Relaxed structures from a DFT study of the reaction O-H* + O-Al(OH)2* → (O)2Al(OH)* + H2O (condensation; following O-H* + AlMe3 → O-AlMe2* + CH4 and then O-AlMe2* + H2O → O-AlMe(OH)* + CH4 and then O-AlMe(OH)* + H2O → O-Al(OH)2* + CH4; the grafted Al is bonded to one O and one OH of the surface) on amorphous SiO2 with 4.1 OH per nm²

They can include metastable forms, forms that only their symmetry keeps from distorting, and reference structures, such as a clean host or a free molecule. Many lattices were held, and may come from another functional. Learned potentials proposed many of the starting structures, and made any amorphous part.

A slab (1 Al, 13 H, 62 O and 29 Si atoms), relaxed in r2SCAN+rVV10 with the first 34 atoms held:
105
Lattice="12.0481 0 0 -0.1842 12.0409 0 0 0 25" pbc="T T F"
H 6.495 8.504 6
H 1.397 2.37 6.221
H 5.891 4.253 6.189
H 11.44 11.547 6.236
O 0.269 11.59 6.618
O 0.771 2.226 6.933
O 8.161 3.645 7.092
H 10.634 4.226 7.212
Si 6.606 3.958 7.436
Si 6.571 8.685 7.449
Si 0.771 0.764 7.654
O 7.192 10.182 7.744
H 2.94 4.14 7.884
Si 9.444 3.98 8.027
O 5.941 2.668 8.148
O 7.549 7.546 8.092
O 5.076 8.57 8.086
O 2.237 0.405 8.21
O 6.488 5.182 8.481
O 9.145 0.083 8.704
O 11.695 0.874 8.784
O 9.067 5.368 8.81
O 3.884 10.753 8.875
O 9.703 2.679 8.951
Si 7.654 6.183 8.968
Si 7.948 10.878 9
Si 3.326 0.06 9.346
Si 10.2 1.178 9.301
Si 4.285 9.267 9.312
O 8.806 9.659 9.647
O 2.968 8.441 9.835
O 6.863 11.426 10.101
O 5.329 9.28 10.562
O 2.308 11.819 10.685
Si 2.989 4.289 9.328
O 2.978 5.886 9.453
O 4.477 1.165 9.665
Si 5.357 2.528 9.677
O 4.365 3.753 9.985
O 1.784 3.568 10.145
O 7.317 6.449 10.525
Si 2.845 7.016 10.57
O 10.303 1.072 10.905
O 6.493 2.673 10.859
Si 9.225 9.506 11.211
O 1.409 6.793 11.286
O 10.713 10.016 11.486
O 11.723 3.217 11.576
O 4.151 7.008 11.551
Si 1.295 3.287 11.672
O 9.01 7.996 11.72
Si 7.09 11.466 11.708
O 9.025 3.167 11.787
Si 10.429 2.326 11.934
Si 7.656 7.133 11.936
Si 4.946 8.395 11.904
Si 7.585 2.448 12.045
Si 2.026 0.276 12.149
O 7.849 0.868 12.083
O 8.23 10.41 12.103
O 1.979 1.909 12.223
O 0.344 11.795 12.371
O 6.4 8.009 12.496
O 1.689 4.558 12.623
Si 1.166 6.103 12.742
O 5.853 11.181 12.709
O 3.911 9.216 12.826
Si 11.476 10.553 12.809
O 7.974 6.064 13.102
O 11.693 6.141 13.317
O 0.281 9.276 13.296
O 2.771 11.6 13.274
O 10.642 1.779 13.425
O 7.216 2.781 13.623
O 1.962 7.126 13.736
O 10.466 11.167 13.939
Si 3.333 10.229 13.955
Si 1.153 8.411 14.364
Si 5.924 11.179 14.36
Si 10.301 0.623 14.506
H 7.68 4.219 14.588
O 8.698 0.724 14.744
Si 8.238 6.369 14.676
O 6.155 0.67 14.838
H 8.016 10.524 14.76
Si 7.393 1.69 14.899
Si 11.306 6.433 14.902
O 2.252 9.466 14.892
O 7.115 10.21 14.91
O 4.557 10.576 14.932
O 9.739 6.837 14.957
H 7.133 8.274 15.247
O 8.052 4.823 15.282
O 7.162 7.311 15.383
O 0.103 7.749 15.399
O 11.687 5.178 15.805
O 11.116 0.871 15.868
H 11.041 4.511 16.144
O 7.41 2.514 16.243
H 10.875 1.693 16.332
O 10.019 3.452 16.928
Al 8.305 3.844 16.866
H 10.402 3.568 17.804
O 7.873 4.752 18.22
H 7.006 5.084 18.446

A slab (1 Al, 13 H, 62 O and 29 Si atoms), relaxed in r2SCAN+rVV10 with the first 34 atoms held:
105
Lattice="12.0481 0 0 -0.1842 12.0409 0 0 0 25" pbc="T T F"
H 6.495 8.504 6
H 1.397 2.37 6.221
H 5.891 4.253 6.189
H 11.44 11.547 6.235
O 0.269 11.591 6.618
O 0.771 2.226 6.933
O 8.161 3.645 7.092
H 10.633 4.226 7.212
Si 6.606 3.958 7.436
Si 6.571 8.685 7.449
Si 0.771 0.764 7.654
O 7.192 10.182 7.744
H 2.94 4.14 7.884
Si 9.444 3.98 8.027
O 5.941 2.668 8.148
O 7.549 7.546 8.092
O 5.076 8.57 8.086
O 2.237 0.405 8.21
O 6.488 5.182 8.481
O 9.145 0.083 8.704
O 11.695 0.874 8.784
O 9.067 5.368 8.81
O 3.884 10.753 8.875
O 9.703 2.679 8.951
Si 7.654 6.183 8.968
Si 7.948 10.878 9.001
Si 3.326 0.06 9.347
Si 10.2 1.178 9.301
Si 4.285 9.267 9.312
O 8.806 9.659 9.647
O 2.968 8.441 9.835
O 6.863 11.426 10.101
O 5.329 9.28 10.562
O 2.308 11.819 10.685
Si 2.99 4.289 9.329
O 2.976 5.886 9.454
O 4.476 1.166 9.664
Si 5.358 2.528 9.676
O 4.366 3.754 9.985
O 1.786 3.567 10.147
O 7.314 6.449 10.525
Si 2.845 7.017 10.57
O 10.304 1.073 10.905
O 6.495 2.67 10.857
Si 9.226 9.505 11.211
O 1.408 6.794 11.288
O 10.714 10.015 11.486
O 11.723 3.219 11.577
O 4.15 7.009 11.551
Si 1.295 3.288 11.673
O 9.01 7.995 11.718
Si 7.09 11.465 11.708
O 9.026 3.167 11.787
Si 10.43 2.326 11.934
Si 7.656 7.134 11.935
Si 4.946 8.396 11.904
Si 7.586 2.446 12.044
Si 2.027 0.276 12.149
O 7.852 0.867 12.083
O 8.229 10.407 12.103
O 1.978 1.909 12.225
O 0.344 11.794 12.372
O 6.4 8.011 12.496
O 1.69 4.559 12.625
Si 1.167 6.103 12.745
O 5.854 11.183 12.71
O 3.912 9.217 12.827
Si 11.476 10.554 12.809
O 7.975 6.065 13.1
O 11.695 6.14 13.323
O 0.282 9.278 13.299
O 2.772 11.6 13.274
O 10.643 1.781 13.425
O 7.217 2.781 13.621
O 1.963 7.128 13.738
O 10.464 11.167 13.937
Si 3.335 10.23 13.956
Si 1.155 8.413 14.366
Si 5.926 11.179 14.361
Si 10.302 0.623 14.506
H 7.709 4.212 14.574
O 8.7 0.73 14.746
Si 8.243 6.367 14.673
H 8.017 10.508 14.744
O 6.156 0.671 14.839
Si 7.392 1.693 14.9
Si 11.304 6.441 14.905
O 9.739 6.857 14.949
O 2.255 9.467 14.893
O 7.115 10.208 14.91
O 4.559 10.578 14.934
O 8.087 4.814 15.267
H 7.12 8.252 15.263
O 7.156 7.288 15.39
O 0.107 7.751 15.403
O 11.672 5.19 15.818
O 11.118 0.87 15.867
H 11.034 4.508 16.143
O 7.408 2.519 16.242
H 10.874 1.692 16.331
O 10.029 3.426 16.925
Al 8.32 3.841 16.857
H 10.415 3.545 17.799
O 7.898 4.776 18.195
H 7.04 5.139 18.405

A slab (1 Al, 13 H, 62 O and 29 Si atoms), relaxed in r2SCAN+rVV10 with the first 34 atoms held:
105
Lattice="12.0481 0 0 -0.1842 12.0409 0 0 0 25" pbc="T T F"
H 6.495 8.504 6
H 1.397 2.37 6.221
H 5.891 4.253 6.189
H 11.44 11.547 6.236
O 0.269 11.591 6.618
O 0.771 2.226 6.933
O 8.161 3.645 7.092
H 10.633 4.226 7.212
Si 6.606 3.958 7.436
Si 6.571 8.685 7.449
Si 0.771 0.764 7.654
O 7.192 10.182 7.744
H 2.94 4.14 7.884
Si 9.444 3.98 8.027
O 5.941 2.668 8.148
O 7.549 7.546 8.092
O 5.076 8.57 8.086
O 2.237 0.405 8.21
O 6.488 5.182 8.481
O 9.145 0.083 8.704
O 11.695 0.874 8.784
O 9.067 5.368 8.81
O 3.884 10.753 8.875
O 9.703 2.679 8.951
Si 7.654 6.183 8.968
Si 7.948 10.878 9.001
Si 3.326 0.06 9.347
Si 10.2 1.178 9.301
Si 4.285 9.267 9.312
O 8.806 9.659 9.647
O 2.968 8.441 9.835
O 6.863 11.426 10.101
O 5.329 9.28 10.562
O 2.308 11.819 10.685
Si 3.005 4.294 9.326
O 2.992 5.89 9.453
O 4.47 1.166 9.662
Si 5.36 2.522 9.669
O 4.378 3.754 9.986
O 1.799 3.575 10.141
O 7.348 6.414 10.55
Si 2.841 7.018 10.569
O 6.519 2.642 10.814
O 10.34 1.092 10.904
Si 9.194 9.494 11.221
O 1.399 6.793 11.276
O 10.673 10.035 11.502
O 11.737 3.264 11.561
O 4.134 7.017 11.564
O 9.039 3.189 11.749
Si 1.308 3.312 11.667
O 9.006 7.981 11.737
Si 7.094 11.493 11.705
Si 10.445 2.368 11.907
Si 4.949 8.394 11.903
O 7.93 0.872 12.046
Si 7.605 2.451 12.007
Si 7.663 7.098 11.976
Si 2.014 0.29 12.137
O 8.175 10.377 12.107
O 1.97 1.922 12.222
O 0.327 11.82 12.367
O 6.396 7.991 12.488
O 1.717 4.576 12.622
Si 1.177 6.117 12.745
O 5.83 11.301 12.697
O 3.941 9.244 12.834
Si 11.442 10.591 12.808
O 7.964 6.103 13.223
O 11.719 6.132 13.348
O 0.254 9.331 13.322
O 2.75 11.619 13.271
O 10.675 1.834 13.407
O 7.169 2.804 13.529
O 1.964 7.175 13.712
Si 3.344 10.258 13.946
O 10.427 11.237 13.927
Si 5.896 11.321 14.347
Si 1.15 8.447 14.357
Si 10.258 0.702 14.472
O 8.683 0.862 14.775
Si 8.223 6.572 14.762
O 6.129 0.795 14.851
Si 7.353 1.85 14.862
Si 11.366 6.416 14.945
O 2.26 9.497 14.883
O 7.137 10.409 14.887
O 4.555 10.659 14.92
H 7.997 10.847 14.869
O 9.786 6.727 15.022
H 7.293 8.722 15.023
O 7.33 7.779 15.286
O 0.113 7.783 15.399
O 7.671 5.387 15.822
O 10.992 0.994 15.895
O 11.823 5.206 15.868
H 11.949 0.933 15.96
O 7.346 2.678 16.194
H 11.118 4.599 16.24
H 6.987 5.795 16.384
H 10.255 2.779 16.566
O 9.933 3.681 16.698
Al 8.239 3.954 16.911
O 7.608 4.684 18.31
H 7.697 4.399 19.216

A slab (1 Al, 13 H, 62 O and 29 Si atoms), relaxed in r2SCAN+rVV10 with the first 34 atoms held:
105
Lattice="12.0481 0 0 -0.1842 12.0409 0 0 0 25" pbc="T T F"
H 6.495 8.504 6
H 1.397 2.37 6.221
H 5.891 4.253 6.189
H 11.44 11.547 6.235
O 0.269 11.591 6.618
O 0.771 2.226 6.933
O 8.161 3.645 7.092
H 10.633 4.226 7.212
Si 6.606 3.958 7.436
Si 6.571 8.685 7.449
Si 0.771 0.764 7.654
O 7.192 10.182 7.744
H 2.94 4.14 7.884
Si 9.444 3.98 8.027
O 5.941 2.668 8.148
O 7.549 7.546 8.092
O 5.076 8.57 8.086
O 2.237 0.405 8.21
O 6.488 5.182 8.481
O 9.145 0.083 8.704
O 11.695 0.874 8.784
O 9.067 5.368 8.81
O 3.884 10.753 8.875
O 9.703 2.679 8.951
Si 7.654 6.183 8.968
Si 7.948 10.878 9.001
Si 3.326 0.06 9.347
Si 10.2 1.178 9.301
Si 4.285 9.267 9.312
O 8.806 9.659 9.647
O 2.968 8.441 9.835
O 6.863 11.426 10.101
O 5.329 9.28 10.562
O 2.308 11.819 10.685
Si 3 4.298 9.332
O 2.977 5.893 9.466
O 4.471 1.167 9.663
Si 5.361 2.524 9.672
O 4.375 3.755 9.984
O 1.795 3.588 10.159
O 7.335 6.427 10.54
Si 2.841 7.023 10.585
O 6.518 2.642 10.824
O 10.341 1.09 10.903
Si 9.212 9.48 11.21
O 1.413 6.796 11.321
O 10.702 10.013 11.461
O 11.732 3.256 11.584
O 4.145 7.019 11.567
Si 1.303 3.316 11.683
O 9.014 7.974 11.717
Si 7.11 11.484 11.7
O 9.04 3.173 11.799
Si 10.447 2.347 11.928
Si 4.961 8.395 11.905
O 7.941 0.864 12.035
Si 7.599 2.439 12.024
Si 7.668 7.093 11.973
Si 2.03 0.296 12.141
O 8.21 10.383 12.109
O 1.976 1.926 12.226
O 0.346 11.813 12.37
O 6.412 8.012 12.486
O 1.699 4.573 12.655
O 5.862 11.279 12.706
Si 1.181 6.12 12.791
O 3.943 9.249 12.824
Si 11.479 10.556 12.764
O 7.956 6.077 13.183
O 0.325 9.308 13.248
O 2.785 11.638 13.271
O 10.703 1.781 13.417
O 11.727 6.151 13.405
O 7.138 2.74 13.552
O 1.989 7.164 13.759
Si 3.37 10.27 13.941
O 10.441 11.161 13.888
Si 1.186 8.468 14.348
H 8.017 10.402 14.425
Si 5.946 11.239 14.354
Si 10.277 0.619 14.45
O 8.713 0.83 14.748
Si 8.249 6.489 14.751
O 9.736 7.16 14.79
O 7.158 10.268 14.846
O 6.17 0.7 14.91
Si 7.369 1.771 14.864
Si 11.244 6.613 14.927
O 2.274 9.531 14.882
O 4.584 10.621 14.93
H 7.108 8.44 15.101
O 7.158 7.506 15.36
O 0.122 7.887 15.405
O 8.246 5.197 15.665
O 11.044 0.848 15.874
H 11.891 0.419 16.018
O 11.522 5.483 16.019
O 7.411 2.595 16.218
H 11.03 4.659 16.233
Al 8.512 3.831 16.606
H 10.512 2.529 16.738
O 10.143 3.404 16.926
H 7.64 5.417 18.242
O 8.06 4.547 18.316
H 8.836 4.635 18.887

A slab (1 Al, 11 H, 61 O and 29 Si atoms), relaxed in r2SCAN+rVV10 with the first 34 atoms held:
102
Lattice="12.0481 0 0 -0.1842 12.0409 0 0 0 25" pbc="T T F"
H 6.495 8.504 6
H 1.397 2.37 6.221
H 5.891 4.253 6.189
H 11.44 11.547 6.235
O 0.269 11.591 6.618
O 0.771 2.226 6.933
O 8.161 3.645 7.092
H 10.633 4.226 7.212
Si 6.606 3.958 7.436
Si 6.571 8.685 7.449
Si 0.771 0.764 7.654
O 7.192 10.182 7.744
H 2.94 4.14 7.884
Si 9.444 3.98 8.027
O 5.941 2.668 8.148
O 7.549 7.546 8.092
O 5.076 8.57 8.086
O 2.237 0.405 8.21
O 6.488 5.182 8.481
O 9.145 0.083 8.704
O 11.695 0.874 8.784
O 9.067 5.368 8.81
O 3.884 10.753 8.875
O 9.703 2.679 8.951
Si 7.654 6.183 8.968
Si 7.948 10.878 9.001
Si 3.326 0.06 9.347
Si 10.2 1.178 9.301
Si 4.285 9.267 9.312
O 8.806 9.659 9.647
O 2.968 8.441 9.835
O 6.863 11.426 10.101
O 5.329 9.28 10.562
O 2.308 11.819 10.685
Si 3.016 4.295 9.328
O 3.062 5.892 9.459
O 4.479 1.157 9.663
Si 5.359 2.516 9.654
O 4.374 3.735 9.996
O 1.803 3.595 10.148
O 7.328 6.378 10.554
Si 2.861 7.019 10.566
O 6.566 2.676 10.728
O 10.401 1.105 10.897
O 1.406 6.772 11.23
Si 9.174 9.478 11.229
O 11.741 3.289 11.569
O 4.114 7.062 11.609
O 10.664 9.959 11.551
Si 1.306 3.306 11.668
O 8.983 7.955 11.707
Si 7.123 11.538 11.712
O 9.086 3.212 11.777
O 8.055 0.899 11.85
Si 7.647 2.449 11.901
Si 10.48 2.357 11.925
Si 4.96 8.424 11.925
Si 7.645 7.081 11.967
Si 1.986 0.267 12.133
O 8.144 10.361 12.117
O 1.938 1.901 12.216
O 0.32 11.741 12.318
O 6.405 8 12.479
O 1.706 4.569 12.634
Si 1.168 6.111 12.695
Si 11.47 10.517 12.835
O 5.924 11.551 12.815
O 4.065 9.319 12.919
O 11.676 6.186 13.205
O 7.915 6.131 13.267
O 2.699 11.594 13.279
O 10.74 1.808 13.421
O 7.074 2.703 13.384
O 0.275 9.261 13.388
O 1.99 7.122 13.677
Si 3.364 10.299 14.003
O 10.51 11.175 13.971
Si 1.191 8.361 14.39
Si 10.311 0.639 14.467
O 8.688 0.703 14.496
Si 5.917 11.514 14.477
Si 7.582 1.898 14.724
Si 11.117 6.511 14.718
Si 8.224 6.793 14.733
O 9.723 7.368 14.698
O 2.321 9.415 14.903
H 7.945 10.748 14.884
O 7.037 10.437 14.995
O 4.51 10.898 14.966
O 6.301 0.956 15.124
H 7.034 8.726 15.124
O 7.114 7.766 15.318
O 10.771 5.116 15.425
O 0.165 7.558 15.388
O 8.235 2.983 15.681
O 10.977 0.879 15.907
O 8.208 5.534 15.88
Al 9.488 4.136 16.098
H 7.316 5.205 16.063
H 10.699 1.611 16.488
O 10.168 3.329 17.454
H 10.97 3.689 17.841

A slab (1 Al, 11 H, 61 O and 29 Si atoms), relaxed in r2SCAN+rVV10 with the first 34 atoms held:
102
Lattice="12.0481 0 0 -0.1842 12.0409 0 0 0 25" pbc="T T F"
H 6.495 8.504 6
H 1.397 2.37 6.221
H 5.891 4.253 6.189
H 11.44 11.547 6.235
O 0.269 11.591 6.618
O 0.771 2.226 6.933
O 8.161 3.645 7.092
H 10.633 4.226 7.212
Si 6.606 3.958 7.436
Si 6.571 8.685 7.449
Si 0.771 0.764 7.654
O 7.192 10.182 7.744
H 2.94 4.14 7.884
Si 9.444 3.98 8.027
O 5.941 2.668 8.148
O 7.549 7.546 8.092
O 5.076 8.57 8.086
O 2.237 0.405 8.21
O 6.488 5.182 8.481
O 9.145 0.083 8.704
O 11.695 0.874 8.784
O 9.067 5.368 8.81
O 3.884 10.753 8.875
O 9.703 2.679 8.951
Si 7.654 6.183 8.968
Si 7.948 10.878 9.001
Si 3.326 0.06 9.347
Si 10.2 1.178 9.301
Si 4.285 9.267 9.312
O 8.806 9.659 9.647
O 2.968 8.441 9.835
O 6.863 11.426 10.101
O 5.329 9.28 10.562
O 2.308 11.819 10.685
Si 3.015 4.292 9.331
O 3.033 5.888 9.48
O 4.478 1.162 9.665
Si 5.365 2.519 9.662
O 4.382 3.745 9.992
O 1.814 3.567 10.147
O 7.316 6.379 10.548
Si 2.848 7.024 10.581
O 6.557 2.679 10.76
O 10.401 1.095 10.895
Si 9.18 9.474 11.223
O 1.401 6.781 11.268
O 10.685 9.924 11.523
O 11.75 3.28 11.569
O 4.108 7.069 11.616
Si 1.315 3.291 11.668
O 8.98 7.952 11.697
Si 7.129 11.541 11.714
O 9.102 3.209 11.77
O 8.053 0.904 11.864
Si 10.489 2.347 11.921
Si 7.659 2.458 11.923
Si 4.958 8.429 11.927
Si 7.638 7.086 11.953
Si 1.989 0.255 12.136
O 8.162 10.371 12.113
O 1.935 1.887 12.227
O 0.327 11.711 12.31
O 6.408 8.012 12.47
O 1.725 4.553 12.629
Si 1.172 6.088 12.725
Si 11.489 10.474 12.809
O 5.932 11.556 12.82
O 4.074 9.321 12.932
O 7.901 6.135 13.248
O 11.687 6.121 13.259
O 2.7 11.587 13.284
O 10.76 1.77 13.405
O 7.15 2.729 13.431
O 0.293 9.224 13.373
O 1.995 7.091 13.715
O 10.51 11.123 13.932
Si 3.368 10.299 14.016
Si 10.335 0.589 14.429
Si 1.193 8.34 14.406
O 8.719 0.67 14.509
Si 5.924 11.536 14.483
Si 8.197 6.821 14.7
O 9.715 7.353 14.677
Si 7.653 1.901 14.76
Si 11.1 6.482 14.757
O 2.323 9.406 14.91
H 7.947 10.777 14.902
O 7.041 10.456 15.004
O 4.514 10.922 14.969
O 6.345 0.975 15.133
H 7.04 8.787 15.092
O 7.106 7.821 15.273
O 0.15 7.551 15.402
O 10.712 5.115 15.504
O 8.382 2.922 15.738
O 11.048 0.782 15.863
O 8.098 5.59 15.857
Al 9.367 4.272 16.259
H 7.244 5.551 16.308
H 10.661 1.382 16.508
O 9.619 4.003 17.919
H 10.281 4.499 18.401

A slab (1 Al, 11 H, 61 O and 29 Si atoms), relaxed in r2SCAN+rVV10 with the first 34 atoms held:
102
Lattice="12.0481 0 0 -0.1842 12.0409 0 0 0 25" pbc="T T F"
H 6.495 8.504 6
H 1.397 2.37 6.221
H 5.891 4.253 6.189
H 11.44 11.547 6.235
O 0.269 11.591 6.618
O 0.771 2.226 6.933
O 8.161 3.645 7.092
H 10.633 4.226 7.212
Si 6.606 3.958 7.436
Si 6.571 8.685 7.449
Si 0.771 0.764 7.654
O 7.192 10.182 7.744
H 2.94 4.14 7.884
Si 9.444 3.98 8.027
O 5.941 2.668 8.148
O 7.549 7.546 8.092
O 5.076 8.57 8.086
O 2.237 0.405 8.21
O 6.488 5.182 8.481
O 9.145 0.083 8.704
O 11.695 0.874 8.784
O 9.067 5.368 8.81
O 3.884 10.753 8.875
O 9.703 2.679 8.951
Si 7.654 6.183 8.968
Si 7.948 10.878 9.001
Si 3.326 0.06 9.347
Si 10.2 1.178 9.301
Si 4.285 9.267 9.312
O 8.806 9.659 9.647
O 2.968 8.441 9.835
O 6.863 11.426 10.101
O 5.329 9.28 10.562
O 2.308 11.819 10.685
Si 3.022 4.292 9.331
O 3.024 5.887 9.483
O 4.475 1.164 9.665
Si 5.367 2.518 9.664
O 4.392 3.751 9.99
O 1.825 3.556 10.143
O 7.315 6.377 10.547
Si 2.842 7.025 10.584
O 6.554 2.661 10.771
O 10.402 1.097 10.893
Si 9.175 9.473 11.225
O 1.395 6.783 11.275
O 11.749 3.295 11.539
O 10.676 9.928 11.538
O 4.105 7.068 11.616
Si 1.314 3.291 11.66
O 8.979 7.95 11.695
Si 7.126 11.54 11.713
O 9.098 3.212 11.753
O 8.061 0.897 11.884
Si 10.491 2.364 11.901
Si 7.662 2.452 11.932
Si 4.957 8.427 11.926
Si 7.638 7.083 11.954
Si 1.986 0.252 12.137
O 8.152 10.365 12.114
O 1.922 1.883 12.226
O 0.327 11.704 12.32
O 6.406 8.008 12.468
O 1.726 4.551 12.623
Si 1.17 6.084 12.731
Si 11.478 10.476 12.825
O 5.921 11.56 12.811
O 4.072 9.319 12.931
O 7.905 6.132 13.245
O 11.691 6.104 13.282
O 2.701 11.587 13.285
O 10.776 1.794 13.381
O 7.174 2.729 13.444
O 0.274 9.224 13.398
O 1.992 7.092 13.718
O 10.5 11.141 13.946
Si 3.369 10.298 14.015
Si 10.368 0.632 14.42
Si 1.189 8.336 14.415
Si 5.926 11.54 14.474
O 8.757 0.698 14.565
Si 8.202 6.817 14.701
O 9.722 7.345 14.683
Si 7.664 1.914 14.79
Si 11.102 6.467 14.781
H 7.959 10.79 14.843
O 2.321 9.407 14.91
O 7.058 10.466 14.977
O 4.52 10.919 14.967
O 6.356 0.971 15.13
H 7.056 8.794 15.066
O 7.114 7.831 15.257
O 0.156 7.543 15.418
O 10.711 5.109 15.54
O 11.16 1.01 15.777
O 8.332 2.95 15.787
O 8.098 5.594 15.855
Al 9.362 4.269 16.308
H 7.229 5.515 16.27
H 10.963 0.551 16.595
O 9.527 4.116 17.992
H 10.201 4.596 18.472

A slab (1 Al, 11 H, 61 O and 29 Si atoms), relaxed in r2SCAN+rVV10 with the first 34 atoms held:
102
Lattice="12.0481 0 0 -0.1842 12.0409 0 0 0 25" pbc="T T F"
H 6.495 8.504 6
H 1.397 2.37 6.221
H 5.891 4.253 6.189
H 11.44 11.547 6.236
O 0.269 11.59 6.618
O 0.771 2.226 6.933
O 8.161 3.645 7.092
H 10.634 4.226 7.212
Si 6.606 3.958 7.436
Si 6.571 8.685 7.449
Si 0.771 0.764 7.654
O 7.192 10.182 7.744
H 2.94 4.14 7.884
Si 9.444 3.98 8.027
O 5.941 2.668 8.148
O 7.549 7.546 8.092
O 5.076 8.57 8.086
O 2.237 0.405 8.21
O 6.488 5.182 8.481
O 9.145 0.083 8.704
O 11.695 0.874 8.784
O 9.067 5.368 8.81
O 3.884 10.753 8.875
O 9.703 2.679 8.951
Si 7.654 6.183 8.968
Si 7.948 10.878 9
Si 3.326 0.06 9.346
Si 10.2 1.178 9.301
Si 4.285 9.267 9.312
O 8.806 9.659 9.647
O 2.968 8.441 9.835
O 6.863 11.426 10.101
O 5.329 9.28 10.562
O 2.308 11.819 10.685
Si 3.004 4.295 9.332
O 2.991 5.891 9.474
O 4.472 1.164 9.661
Si 5.363 2.519 9.67
O 4.374 3.747 9.989
O 1.791 3.59 10.152
O 7.306 6.462 10.519
Si 2.851 7.025 10.585
O 6.529 2.634 10.807
O 10.357 1.098 10.903
Si 9.198 9.484 11.215
O 1.419 6.802 11.32
O 10.684 10.015 11.478
O 11.73 3.284 11.591
O 4.14 7.032 11.583
Si 1.303 3.318 11.677
O 9.008 7.971 11.733
Si 7.1 11.492 11.708
O 9.04 3.174 11.797
Si 10.452 2.354 11.93
Si 4.963 8.407 11.92
O 7.965 0.863 12.022
Si 7.598 2.432 12.016
Si 7.652 7.105 11.95
Si 2.021 0.294 12.138
O 8.179 10.364 12.109
O 1.964 1.925 12.22
O 0.339 11.808 12.364
O 6.405 7.986 12.517
O 1.73 4.573 12.647
O 5.862 11.322 12.731
Si 1.215 6.118 12.784
O 3.959 9.264 12.847
Si 11.447 10.581 12.785
O 7.948 5.968 13.052
O 0.273 9.318 13.29
O 2.771 11.642 13.27
O 10.729 1.802 13.417
O 11.76 6.108 13.411
O 7.086 2.743 13.52
O 1.978 7.183 13.764
O 10.408 11.204 13.886
Si 3.377 10.294 13.957
Si 1.175 8.487 14.356
H 7.966 10.283 14.379
Si 5.959 11.275 14.392
Si 10.276 0.665 14.481
Si 8.545 5.853 14.533
O 9.263 4.302 14.721
O 8.72 0.925 14.766
H 10.232 4.212 14.77
O 9.719 6.945 14.785
Si 7.361 1.831 14.875
Si 11.294 6.574 14.923
O 2.269 9.541 14.883
O 7.147 10.306 14.884
O 4.569 10.683 14.946
O 6.18 0.74 14.954
O 0.109 7.865 15.413
O 7.54 5.659 15.751
O 11.051 0.885 15.884
O 11.524 5.293 15.883
H 11.951 0.57 15.986
O 7.383 2.74 16.18
Al 8.254 4.185 16.381
H 10.949 5.112 16.658
O 9.471 4.408 17.567
H 9.689 3.755 18.233

A slab (1 Al, 11 H, 61 O and 29 Si atoms), relaxed in r2SCAN+rVV10 with the first 34 atoms held:
102
Lattice="12.0481 0 0 -0.1842 12.0409 0 0 0 25" pbc="T T F"
H 6.495 8.504 6
H 1.397 2.37 6.221
H 5.891 4.253 6.189
H 11.44 11.547 6.235
O 0.269 11.591 6.618
O 0.771 2.226 6.933
O 8.161 3.645 7.092
H 10.633 4.226 7.212
Si 6.606 3.958 7.436
Si 6.571 8.685 7.449
Si 0.771 0.764 7.654
O 7.192 10.182 7.744
H 2.94 4.14 7.884
Si 9.444 3.98 8.027
O 5.941 2.668 8.148
O 7.549 7.546 8.092
O 5.076 8.57 8.086
O 2.237 0.405 8.21
O 6.488 5.182 8.481
O 9.145 0.083 8.704
O 11.695 0.874 8.784
O 9.067 5.368 8.81
O 3.884 10.753 8.875
O 9.703 2.679 8.951
Si 7.654 6.183 8.968
Si 7.948 10.878 9.001
Si 3.326 0.06 9.347
Si 10.2 1.178 9.301
Si 4.285 9.267 9.312
O 8.806 9.659 9.647
O 2.968 8.441 9.835
O 6.863 11.426 10.101
O 5.329 9.28 10.562
O 2.308 11.819 10.685
Si 2.997 4.299 9.331
O 2.983 5.895 9.461
O 4.472 1.166 9.664
Si 5.357 2.524 9.668
O 4.37 3.752 9.986
O 1.791 3.595 10.16
O 7.348 6.415 10.548
Si 2.843 7.022 10.581
O 6.518 2.647 10.815
O 10.339 1.089 10.905
Si 9.209 9.479 11.212
O 1.411 6.799 11.307
O 10.696 10.02 11.462
O 11.731 3.253 11.588
O 4.144 7.017 11.566
Si 1.302 3.321 11.685
O 9.012 7.974 11.725
Si 7.108 11.482 11.698
O 9.04 3.176 11.792
Si 10.446 2.347 11.928
Si 4.96 8.393 11.903
O 7.937 0.866 12.028
Si 7.599 2.44 12.008
Si 7.67 7.087 11.984
Si 2.031 0.301 12.14
O 8.208 10.384 12.11
O 1.981 1.933 12.226
O 0.342 11.829 12.366
O 6.412 8.009 12.479
O 1.686 4.582 12.656
O 5.857 11.282 12.702
Si 1.17 6.132 12.779
O 3.941 9.249 12.82
Si 11.483 10.565 12.76
O 7.954 6.091 13.219
O 0.34 9.322 13.23
O 2.784 11.639 13.269
O 10.686 1.791 13.425
O 11.709 6.191 13.372
O 7.138 2.742 13.539
O 1.984 7.169 13.749
Si 3.365 10.268 13.937
O 10.45 11.167 13.894
Si 1.187 8.475 14.338
Si 5.934 11.239 14.349
H 8.025 10.445 14.437
Si 10.272 0.62 14.454
O 8.698 0.815 14.728
Si 7.353 1.75 14.833
Si 8.225 6.559 14.782
O 9.734 7.166 14.813
O 7.163 10.295 14.844
O 6.142 0.704 14.9
Si 11.247 6.628 14.909
O 2.272 9.534 14.88
O 4.581 10.613 14.926
H 7.113 8.539 15.095
O 7.138 7.597 15.331
O 0.115 7.906 15.388
O 8.18 5.297 15.758
O 11.014 0.87 15.885
O 11.58 5.469 15.947
H 11.836 0.41 16.072
O 7.42 2.599 16.178
H 11.069 4.692 16.258
Al 8.559 3.819 16.388
H 10.495 2.574 16.844
O 10.13 3.469 16.901
